r2SCAN meta-GGA gives Rb3VO4 (rubidium orthovanadate) (space group I-42m) a VB1–VB2 splitting at the VBM of 0.26 eV, a minimum energy separation to the next conduction band for states near the CBM of 0.34 eV and a minimum splitting between the top two valence bands near the VBM of 0.13 eV.
r2SCAN meta-GGA gives tetragonal CsAgCl2 a VB1–VB2 splitting at the VBM of 0.00 eV, a minimum energy separation to the next conduction band for states near the CBM of 0.83 eV, a minimum splitting between the top two valence bands near the VBM of 0.00 eV, an energy separation between the CBM and the opposite-spin conduction band edge of 0.00 eV and a magnitude of the exchange splitting of the valence band edge of 0.00 eV.
r2SCAN meta-GGA gives CdGa2I2Br6 (space group P-3) a VB1–VB2 splitting at the VBM of 0.95 eV, a minimum energy separation to the next conduction band for states near the CBM of 1.11 eV, a minimum splitting between the top two valence bands near the VBM of 0.54 eV and an average in-plane electron effective mass (r2SCAN) of 0.39 m0.
r2SCAN+rVV10 predicts that KCuAl2Se4 (space group Ama2) has a VB1–VB2 splitting at the VBM of 0.85 eV, a minimum energy separation to the next conduction band for states near the CBM of 0.40 eV and a minimum splitting between the top two valence bands near the VBM of 0.52 eV.
r2SCAN meta-GGA predicts that WSeS (tungsten sulfoselenide) (space group P-6m2) has a VB1–VB2 splitting at the VBM of 1.13 eV, a minimum energy separation to the next conduction band for states near the CBM of 0.99 eV, a minimum splitting between the top two valence bands near the VBM of 0.47 eV and an average in-plane electron effective mass (r2SCAN) of 0.31 m0.
r2SCAN+rVV10 predicts that InSn2I5 (space group I4/mcm) has a VB1–VB2 splitting at the VBM of 0.25 eV, a minimum energy separation to the next conduction band for states near the CBM of 0.61 eV and a minimum splitting between the top two valence bands near the VBM of 0.10 eV.
r2SCAN+rVV10 gives Ge4HBr3·2H2O (space group P1) a VB1–VB2 splitting at the VBM of 0.14 eV, a minimum energy separation to the next conduction band for states near the CBM of 0.78 eV, a minimum splitting between the top two valence bands near the VBM of 0.08 eV and an average in-plane electron effective mass of 0.07 m0.
r2SCAN meta-GGA gives La2ZnO4 (space group I4/mmm) a VB1–VB2 splitting at the VBM of 1.29 eV, a minimum energy separation to the next conduction band for states near the CBM of 2.88 eV and a minimum splitting between the top two valence bands near the VBM of 1.20 eV.
r2SCAN meta-GGA predicts that LiZnN (space group F-43m) has a VB1–VB2 splitting at the VBM of 0.00 eV, a minimum splitting between the top two valence bands near the VBM of 0.00 eV, an energy separation between the CBM and the opposite-spin conduction band edge of 0.00 eV, a magnitude of the exchange splitting of the valence band edge of 0.00 eV and a heavier-carrier mean m* of 0.87 m0.
r2SCAN+rVV10 predicts that Sr2NI (strontium nitride iodide) (space group R-3m) has a VB1–VB2 splitting at the VBM of 0.04 eV, a minimum energy separation to the next conduction band for states near the CBM of 1.23 eV, a minimum splitting between the top two valence bands near the VBM of 0.00 eV and a limited DOS effective mass of electrons of 1.24 m0.
r2SCAN+rVV10 gives K2MnSbCl (space group P4/nmm) a VB1–VB2 splitting at the VBM of 0.00 eV, a minimum energy separation to the next conduction band for states near the CBM of 0.15 eV, a minimum splitting between the top two valence bands near the VBM of 0.00 eV, an energy separation between the CBM and the opposite-spin conduction band edge of 0.00 eV and a magnitude of the exchange splitting of the valence band edge of 0.00 eV.
r2SCAN+rVV10 gives Ca2InS2Br3 (space group C2/m) a VB1–VB2 splitting at the VBM of 0.24 eV, a minimum energy separation to the next conduction band for states near the CBM of 0.61 eV, a minimum splitting between the top two valence bands near the VBM of 0.22 eV, an electron effective mass along the lightest in-plane direction of 0.21 m0 and an in-plane electron mass anisotropy m*_max/m*_min of 25.5.
r2SCAN meta-GGA gives NaYI4 (space group P2/m) a VB1–VB2 splitting at the VBM of 0.29 eV, a minimum energy separation to the next conduction band for states near the CBM of 1.14 eV, a minimum splitting between the top two valence bands near the VBM of 0.01 eV, an energy separation between the CBM and the opposite-spin conduction band edge of 0.00 eV, a magnitude of the exchange splitting of the valence band edge of 0.00 eV and an average in-plane electron effective mass (r2SCAN) of 0.69 m0.
r2SCAN+rVV10 predicts that CsMnSb (space group P4/nmm) has a VB1–VB2 splitting at the VBM of 0.00 eV, a minimum energy separation to the next conduction band for states near the CBM of 0.03 eV and a minimum splitting between the top two valence bands near the VBM of 0.00 eV.
a calculation of effective masses (r2SCAN on HSE06's structure, without spin-orbit coupling) gives Sr4SnS5 (space group Imm2) a VB1–VB2 splitting at the VBM of 2.19 eV, a minimum energy separation to the next conduction band for states near the CBM of 1.46 eV, a minimum splitting between the top two valence bands near the VBM of 2.05 eV and an average effective mass of the heavier carrier (r2SCAN) of 0.36 m0.
r2SCAN+rVV10 gives GaPBr (space group P-3m1) a VB1–VB2 splitting at the VBM of 0.00 eV, a minimum energy separation to the next conduction band for states near the CBM of 1.01 eV, a minimum splitting between the top two valence bands near the VBM of 0.00 eV, an energy separation between the CBM and the opposite-spin conduction band edge of 0.00 eV, a magnitude of the exchange splitting of the valence band edge of 0.00 eV and an average in-plane electron effective mass of 0.16 m0.
r2SCAN+rVV10 predicts that Ca2SBr2 (space group R-3m) has a VB1–VB2 splitting at the VBM of 0.12 eV, a minimum energy separation to the next conduction band for states near the CBM of 1.61 eV, a minimum splitting between the top two valence bands near the VBM of 0.03 eV, a heavier-carrier mean m* of 1.19 m0 and a ratio of the larger to the smaller of the average electron and hole effective masses of 1.38.
r2SCAN+rVV10 predicts that RuBi4I2 (space group I4/m) has a VB1–VB2 splitting at the VBM of 0.64 eV, a minimum energy separation to the next conduction band for states near the CBM of 0.00 eV, a minimum splitting between the top two valence bands near the VBM of 0.16 eV and a heavier-carrier mean m* of 3.46 m0.
r2SCAN+rVV10 gives ZnIn2S4 (zinc indium sulfide) (space group R3m) a VB1–VB2 splitting at the VBM of 0.00 eV, a minimum energy separation to the next conduction band for states near the CBM of 0.39 eV, a minimum splitting between the top two valence bands near the VBM of 0.00 eV, a heavier-carrier mean m* of 0.81 m0 and an electron–hole directional contrast of 11.6.
r2SCAN+rVV10 gives GaAsCl (space group P-3m1) a VB1–VB2 splitting at the VBM of 0.00 eV, a minimum energy separation to the next conduction band for states near the CBM of 0.67 eV, a minimum splitting between the top two valence bands near the VBM of 0.00 eV, an energy separation between the CBM and the opposite-spin conduction band edge of 0.00 eV, a magnitude of the exchange splitting of the valence band edge of 0.00 eV and an average in-plane electron effective mass of 0.11 m0.
r2SCAN+rVV10 gives Pb5Bi2S8 (space group P-3m1) a VB1–VB2 splitting at the VBM of 0.48 eV, a minimum energy separation to the next conduction band for states near the CBM of 0.11 eV, a minimum splitting between the top two valence bands near the VBM of 0.33 eV and an average in-plane electron effective mass of 0.22 m0.
r2SCAN meta-GGA predicts that Pb2SiSe4 (space group P2/c) has a VB1–VB2 splitting at the VBM of 0.32 eV, a minimum energy separation to the next conduction band for states near the CBM of 0.00 eV, a minimum splitting between the top two valence bands near the VBM of 0.09 eV, an energy separation between the CBM and the opposite-spin conduction band edge of 0.00 eV, a magnitude of the exchange splitting of the valence band edge of 0.00 eV and a heavier-carrier mean m* of 0.90 m0.
a calculation of effective masses (r2SCAN on HSE06's structure, without spin-orbit coupling) predicts that Dion–Jacobson layered perovskite CsLaNb2O7 has a VB1–VB2 splitting at the VBM of 0.00 eV, a minimum energy separation to the next conduction band for states near the CBM of 0.04 eV and a minimum splitting between the top two valence bands near the VBM of 0.00 eV.
r2SCAN meta-GGA gives NaHf2N3 (space group Cmcm) a VB1–VB2 splitting at the VBM of 0.19 eV.